DFT results

BaCaCoN2 in C2/m by Boltzmann equation in r²SCAN => share of the lattice thermal conductivity that is tunnelling between modes at 300 K by the Boltzmann equation in r2SCAN 2.77 %, mean width of the phonons, as a share of their frequency, in r2SCAN at 300 K 2.3 %
Ca3MgSe4 in P4/mmm by r2SCAN => net moment 0.00 μB/atom
O4SnTi in Cmmm by HSE06 => calculated least direct gap 3.40 eV
Ga3Mg3Zn in C2/m, (113) surface by PBEsol => work function 4.05 eV
InNbO4 in P2/c by r²SCANh => net moment 0.00 μB/atom
Sc6FeAs2 in P-62m, (11-21) surface by r²SCAN+rVV10 => surface energy 1.46 J/m2
BCa3N3 in P4/mmm by AMSET without the carriers' screening of phonons (r²SCAN's bands fitted to HSE06's, with spin-orbit coupling) => share of polar phonons in the pure crystal's scattering of holes at 900 K 97 %, ratio of the best axis's peak power factor with holes at 900 K by AMSET to the worst axis's at that doping 1000, peak power factor with holes at 900 K by AMSET along the best axis 8.3 μW/(cm K²), conductivity with 10¹⁹ holes per cm³ at 900 K by AMSET 5 S/cm, mobility with 10¹⁹ holes per cm³ at 900 K by AMSET 3 cm²/(V s)
SnYZn in P63/mmc by r²SCAN, intrinsic part, bands filled at 300 K => spin Hall conductivity in r2SCAN with the spin along its own flow 41 ħ/e S/cm, spin Hall conductivity in r2SCAN -81 ħ/e S/cm
CuAu-type BiLi by LDA => net moment 0.00 μB/atom
YCo2B2 in I4/mmm by r²SCAN+rVV10 => energy of formation -0.53 eV/atom
TiPt in P-3m1 by r2SCAN => density 12.89 g/cm³, cohesive energy 6.14 eV/atom, states at Fermi level 0.666 per eV per atom
CEr2Te in P63/mmc by r²SCAN+rVV10 (remark: without scattering by electrons; metallic, and in good metals electrons carry most of the heat; the lattice part leaves out scattering by electrons, so may be too high) => lattice thermal conductivity along a at 300 K by the Boltzmann equation in r2SCAN 8.28 W/(m K), lattice thermal conductivity along b at 300 K by the Boltzmann equation in r2SCAN 8.28 W/(m K), lattice thermal conductivity along c at 300 K by the Boltzmann equation in r2SCAN 7.79 W/(m K), mean lattice thermal conductivity with one isotope of each element at 300 K by the Boltzmann equation in r2SCAN 8.62 W/(m K), lattice thermal conductivity in its best direction at 300 K by the Boltzmann equation in r2SCAN 8.28 W/(m K)
ordered Mg0.25Cd0.75Se in P-43m by TASK => calculated excess of the least direct gap over the band gap in TASK 0.00 eV
AlGaO3 in Pna21, (011) surface by r2SCAN (remark: may be polar) => surface energy 1.31 J/m2
Fe3In2Tm12 in I4/mmm by r2SCAN (remark: 4f moments left out) => largest atomic moment 2.61 μB, magnetisation 0.00 T, size of the spin polarisation at Fermi level 0.00 %, lead of parallel spins over the best other order -7 meV per magnetic atom
BiIrO4 in C2/c, double counting: following, bands: r2scan, kelvin: 600 by r²SCAN+DMFT at 600 K, paramagnetic, with an assumed rate for phonons (remark: with mostly assumed scattering) => resistivity at 600 K by DMFT 169 μΩ cm
Cl5Cs2IrO in Cmcm, (021) surface by r2SCAN => surface energy 0.09 J/m2
CaPPt in P63/mmc by r²SCAN+rVV10 => volume 19.7 Å³/atom
CoNb3 in Pm-3n, (111) surface by r2SCAN => surface energy 2.51 J/m2
Sr3Zn4 in Immm by r2SCAN => bulk modulus 29 GPa
Ac3NaSe4 in Cmmm, spin-orbit: if heavy by Ziman's formula (on r²SCAN's electron-phonon coupling, with PBEsol's spin-orbit correction) => rise of the phonon-limited resistivity with temperature at 300 K in r2SCAN, with any correction for spin-orbit coupling 0.342 % per K
CaO4Sc2 in Cmce, (120) surface by r2SCAN => surface energy 1.00 J/m2
Ba4In6O13 in Iba2 by AMSET without the carriers' screening of phonons (r²SCAN's bands fitted to HSE06's, with spin-orbit coupling) => mobility of electrons at 600 K by AMSET 19 cm²/(V s), peak power factor with electrons at 600 K by AMSET 1.6 μW/(cm K²), Seebeck coefficient with 10¹⁹ electrons per cm³ at 600 K by AMSET -217 μV/K, peak figure of merit with electrons at 600 K for an assumed lattice 0.08, mobility of electrons at 600 K by AMSET along the second-best axis 19 cm²/(V s), rate at which polar phonons scatter electrons in the pure crystal at 600 K 287.6 per ps
Ge6Pt4Y3 in P21/m, (102) surface by r2SCAN => work function 4.49 eV
Pd3Se8Ta2 in Pbam, (120) surface by r²SCAN+rVV10 => surface energy 0.39 J/m2
Ge3WO6 in C2/c by AMSET (on r²SCAN's bands) => mobility of electrons in the photodiode 6.4 cm²/(V s), mobility of holes in the photodiode 4.5 cm²/(V s)
Ga2O4Zn in Fd-3m, temperature: 300, grain: 20 by Boltzmann equation in PET-MAD, on a structure that the potential relaxed and DFT didn't => mean lattice thermal conductivity in grains of 20 nm at 300 K by the Boltzmann equation in a learned potential 5.15 W/(m K)
olivine-type Mg2S4Sn by r2SCAN => volume 21.9 Å³/atom
NiSbTi in F-43m by r²SCAN, quasi-harmonic to first order => mean linear thermal expansion at 300 K by r2SCAN 10.7 10⁻⁶/K, mean linear thermal expansion from 300 to 1000 K by r2SCAN 11.1 10⁻⁶/K, mean Grüneisen parameter at 300 K by r2SCAN 1.76, thermal pressure coefficient at 300 K by r2SCAN 4.06 MPa/K
Ca2Ge3Zn in P6/mmm, (21-31) surface by r2SCAN => surface energy 0.68 J/m2
B7MoTb3 in Cmcm by r2SCAN (remark: 4f moments left out) => net moment 0.00 μB/atom
MgGa2GeN4 in I-42m by r²SCAN with independent particles and G0W0's gap, at 589 nm => birefringence at 589 nm, if that lies below the direct gap 0.018, refractive index at 589 nm, if that lies below the direct gap 2.20